| Formula | Space group | Theory | Total magnetic moment per atom [Bohr magnetons per atom] |
|---|---|---|---|
| Sc2MgHfAs4 | I4/mmm | r2SCAN | 0.00 |
| Nb<sub>4</sub>W<sub>2</sub>AgBi | No. 63 | r2SCAN | 0.00 |
| B<sub>6</sub>PoO<sub>12</sub> | No. 148 | r²SCAN+rVV10 | 0.00 |
| InS<sub>2</sub> | No. 164 | optB86b-vdW | 0.00 |